DFT results

An O atom (bonded to 1 In and 2 Ga; 3.14 Å from the defect) at an O vacancy (charge 0; the missing O was bonded to 2 In and 1 Ga; nearest metals In at 1.4 Å, Ga at 1.7 Å, In at 2.2 Å, Ga at 3.7 Å and Ga at 3.7 Å) in amorphous form of InGaZnO₄ was studied in HSE06 on r2SCAN geometries (remark: such values missed their lab check; a learned potential made the glass), where its ¹⁷O quadrupolar coupling constant C_Q equals 5.30 MHz.

decomposition of surface-bound cyclo[C(C(CH₃)₂)CHCHC(CH₃)CHCH] to adsorbed cyclo[C(C(CH₂)(CH₃))CHCHC(CH₃)CHCH] and adsorbed H over Ru(0001) was studied in RPBE//rev-vdW-DF2, where its barrier height from the adsorbed reactant to the transition state equals 0.73 eV.

Ir(acac)3 on Ir(111) with 23.6 preadsorbed B atoms per nm² (1.61 nm² cell, acac: acetylacetonate) was studied in optB88-vdW//rev-vdW-DF2 (remark: the same calculation in rev-vdW-DF2 missed its lab check on clean surfaces; the search may have missed a lower arrangement of the layer), where its ΔE_ads (negative for stable adsorption) equals -1.85 eV and its adsorption energy difference from the bare surface (positive if weaker) equals 0.37 eV.

the Ge-Ge bond-breaking attack of OH⁻(aq) on the GeH(GeH₃)(OH)-GeH₃ cluster model of germanium (3 added explicit waters, c(etchant) = 1 mol/L, along the associative path) was studied in ωB97M-V/SMD//B3LYP-D4 (remark: this method missed its lab check), where its ΔG of the product complex vs. separated reactants (25 °C) equals 14.1 kJ mol⁻¹.